Calculated properties

chalcopyrite ZnSnAs2 in I-42d, Mn substituting for Sn, 1 in 10 | DFT (PBEsol) (remark: doubtful) | substitution energy: 1.26 eV
Mg4IrNiIn2 in P-6m2, Cd substituting for Mg (next to 3 In, 3 Ir, 4 Mg and 1 Ni), 1 in 16 | SevenNet-l3i5 (machine-learned potential) | substitution energy: 0.10 eV
Ca2Al2O5 in Ima2, Cd substituting for Al (4-fold site), 1 in 8 | PET-OMat-S (machine-learned potential) | substitution energy: 6.37 eV
BiTe2 in C2/m, P substituting for Te (site 3 of 4), 1 in 24 | PET-OMAD-S+D3(BJ) (machine-learned potential) | substitution energy: 0.58 eV
Sn1 Ti3 in Pm-3m, Mo substitutional on Sn, 1 in 8 | r2SCAN+D3(BJ) (remark: doubtful: it includes the strain energy of another functional's geometry) | substitution energy: 1.30 eV
Mg1 S1 Te3 Zn3 in Amm2, Se substitutional on S, 1 in 4 | DFT (LDA) (remark: doubtful: it includes the strain energy of another functional's geometry) | substitution energy: 0.13 eV
CsNa2F3 in Immm, Br substituting for F (6-fold site), 1 in 15 | DFT (r2SCAN) (remark: doubtful) | substitution energy: 2.49 eV
B20 CoSi, Sb substitutional on Co, 1 in 16 | hybrid DFT (HSE06) (remark: doubtful: it includes the strain energy of another functional's geometry) | substitution energy: 6.57 eV
rock-salt NbC, Cd substitutional on Nb, 1 in 16 | SG4 | substitution energy: 6.08 eV
wurtzite CdS in P6_3mc, Te substitutional on Cd, 1 in 24 | DFT (r2SCAN) | substitution energy: 3.44 eV
Cd2 Cs1 Rb1 Sb2 in P4mm, Li substitutional on Cd, 1 in 8 | DFT (PBEsol) | substitution energy: -0.51 eV
InAl4PAs4 in Imm2, Mg substituting for Al (site 2 of 4), 1 in 20 | PET-OMat-S (machine-learned potential) | substitution energy: 0.36 eV
Al1 Fe1 O6 Sr2 in P4/mmm, Si substitutional on Al, 1 in 4 | DFT (PBEsol) | substitution energy: -0.94 eV
Cu3Au-type TiPt3, W substitutional on Ti, 1 in 8 | r2SCAN-L (remark: doubtful: it includes the strain energy of another functional's geometry) | substitution energy: 3.42 eV
NiTl2OsO6 in Fm-3m, Cr substituting for Ni, 1 in 4 | DFT (PBEsol) (remark: not the ground state; doubtful) | substitution energy: -3.13 eV
Cr5 S8 in C2/m, Se substitutional on S (site 2 of 3), 1 in 16 | DFT (LDA) (remark: not the ground state; doubtful: it includes the strain energy of another functional's geometry) | substitution energy: 0.62 eV
Al1 Ir5 in Cmmm, Ag substitutional on Ir (site 1 of 3), 1 in 30 | DFT (LDA) (remark: doubtful: it includes the strain energy of another functional's geometry) | substitution energy: 1.12 eV
zinc-blende GaN, Zr substitutional on Ga, 1 in 16 | DFT (r2SCAN) (remark: doubtful) | substitution energy: 0.05 eV
Bi2 Ca2 O7 in Imma, Sb substitutional on Bi (site 1 of 2), 1 in 8 | AM05 (remark: doubtful: it includes the strain energy of another functional's geometry) | substitution energy: -2.39 eV
Mg2RuIn in P63/mmc, Sn substituting for In, 1 in 8 | DFT (LDA) (remark: doubtful: it includes the strain energy of another functional's geometry) | substitution energy: -0.42 eV
Ni9 Sc2 V1 in P4/mmm, Cr substitutional on vanadium, 1 in 4 | GAM (remark: doubtful: it includes the strain energy of another functional's geometry) | substitution energy: 1.29 eV
Al5N3O3 in Pmm2, F substituting for O (2-fold site), 1 in 12 | hybrid DFT (HSE06) (remark: doubtful: it includes the strain energy of another functional's geometry) | substitution energy: 1.93 eV
Cs3KS2 in P-4m2, Ba substituting for Cs (site 2 of 3), 1 in 12 | SevenNet-l3i5 (machine-learned potential) | substitution energy: -1.35 eV
Ca2 Ge1 Si3 Zn4 in C222, In substitutional on Si (5-fold site), 1 in 9 | r2SCAN+D3(BJ) | substitution energy: 0.52 eV